Simulation summary

## isolated Ti adatom on Ta(110) under 1.5% biaxial tensile strain
RPBE results
remark: the same calculation in r2SCAN+rVV10 missed its lab check on metal adatoms; functionals disagree on its spin
adatom binding energy relative to the free atom (negative = bound): -4.444 eV

## single tungsten adatom on Al(111) whose surface layer is a quarter Sn
r²SCAN+rVV10 results
remark: this method missed its lab check on metal adatoms; the adatom is metastable, as it's lower once it enters or rearranges the surface; the adatom is partly embedded, or the surface buckles under it; the added element's arrangement is assumed
adatom binding energy relative to the free atom (negative = bound): -5.683 eV

## single Pt adatom supported on a MoSe₂ monolayer sheet
r²SCAN+rVV10 results
remark: this method missed its lab check on metal adatoms
adatom binding energy relative to the free atom (negative = bound): -2.970 eV

## In/Mo(100) (single adatom)
GGA-PBEsol results
remark: the same calculation in r2SCAN+rVV10 missed its lab check on metal adatoms
adatom binding energy relative to the free atom (negative = bound): -3.998 eV

## single Bi adatom on clean tetragonal W₂N(001) (β-Mo₂N structure)
rev-vdW-DF2 results
remark: the same calculation in r2SCAN+rVV10 missed its lab check on metal adatoms; the surface is metastable, as it has a lower form
adatom binding energy relative to the free atom (negative = bound): -4.600 eV

## individual cobalt atom adsorbed on the (111) surface of copper under an equibiaxial compressive strain of 3%
r²SCAN+rVV10 results
remark: this method missed its lab check on metal adatoms
adatom binding energy relative to the free atom (negative = bound): -3.141 eV

## individual manganese atom adsorbed on the (111) surface of gold under an equibiaxial compressive strain of 1.5%
r²SCAN+rVV10 results
remark: this method missed its lab check on metal adatoms
adatom binding energy relative to the free atom (negative = bound): -2.795 eV

## a single P adatom on bare NiSi(010), in the setting Pnma, whose b is the shortest axis
r²SCAN+rVV10 results
remark: not checked against measurements; probably depends on the cell's size; the thin slab distorts; the surface is metastable, as it has a lower form
adatom binding energy relative to the free atom (negative = bound): -4.892 eV

## Fe/Ni(100) (single adatom)
RPBE results
remark: the same calculation in r2SCAN+rVV10 missed its lab check on metal adatoms
adatom binding energy relative to the free atom (negative = bound): -3.837 eV

## single B adatom on bare CoSi2(111), ending in a Si-Co-Si trilayer
r²SCAN+rVV10 results
remark: not checked against measurements; it lies within the top layers, so is no ordinary adatom
adatom binding energy relative to the free atom (negative = bound): -6.093 eV

## Ga/W(100) (single adatom)
GGA-PBEsol results
remark: the same calculation in r2SCAN+rVV10 missed its lab check on metal adatoms
adatom binding energy relative to the free atom (negative = bound): -4.770 eV

## a single S adatom on monolayer 1T-PtS2
GGA-PBEsol results
remark: not checked against measurements
adatom binding energy relative to the free atom (negative = bound): -2.678 eV

## single Mg atom adsorbed on the H-passivated Ge(100)-2×1 surface with one H per dimer atom
r²SCAN+rVV10 results
remark: this method missed its lab check on metal adatoms
adatom binding energy relative to the free atom (negative = bound): -0.346 eV

## individual aluminum atom adsorbed on the (0001) surface of ruthenium under an equibiaxial compressive strain of 1.5%
r²SCAN+rVV10 results
remark: this method missed its lab check on metal adatoms
adatom binding energy relative to the free atom (negative = bound): -4.368 eV

## In/Pt(100) (single adatom)
GGA-PBEsol results
remark: the same calculation in r2SCAN+rVV10 missed its lab check on metal adatoms
adatom binding energy relative to the free atom (negative = bound): -4.730 eV

## single Fe atom adsorbed on TiN(111) with a complete O overlayer at the bulk-continuation N sites
RPBE results
remark: the same calculation in r2SCAN+rVV10 missed its lab check on metal adatoms; an idealized termination
adatom binding energy relative to the free atom (negative = bound): -2.305 eV

## atomic Ir on a single ZrS₂ sheet (1T polytype, isolated adatom)
rev-vdW-DF2 results
remark: the same calculation in r2SCAN+rVV10 missed its lab check on metal adatoms
adatom binding energy relative to the free atom (negative = bound): -5.648 eV

## individual aluminum atom adsorbed on the (111) surface of iridium under an equibiaxial compressive strain of 1.5%
GGA-PBEsol results
remark: the same calculation in r2SCAN+rVV10 missed its lab check on metal adatoms
adatom binding energy relative to the free atom (negative = bound): -4.566 eV

## one Mg atom adsorbed on Si(111) with each topmost Si atom capped by a single Cl
r²SCAN+rVV10 results
remark: this method missed its lab check on metal adatoms; the adatom is metastable, as it's lower once it enters or rearranges the surface
adatom binding energy relative to the free atom (negative = bound): -0.970 eV

## single Sb adatom supported on a WSe₂ monolayer sheet
rev-vdW-DF2 results
remark: not checked against measurements
adatom binding energy relative to the free atom (negative = bound): -0.303 eV

## Y/Zn(0001) (single adatom)
RPBE results
remark: the same calculation in r2SCAN+rVV10 missed its lab check on metal adatoms
adatom binding energy relative to the free atom (negative = bound): -2.752 eV

## isolated Ag adatom on Ti(0001) under 3% biaxial tensile strain
GGA-PBEsol results
remark: the same calculation in r2SCAN+rVV10 missed its lab check on metal adatoms
adatom binding energy relative to the free atom (negative = bound): -3.242 eV

## Hf/Mg(0001) (single adatom)
r²SCAN+rVV10 results
remark: this method missed its lab check on metal adatoms; the adatom is partly embedded, or the surface buckles under it
adatom binding energy relative to the free atom (negative = bound): -2.542 eV

## individual manganese atom adsorbed on the (111) surface of rhodium under an equibiaxial compressive strain of 1.5%
RPBE results
remark: the same calculation in r2SCAN+rVV10 missed its lab check on metal adatoms
adatom binding energy relative to the free atom (negative = bound): -3.034 eV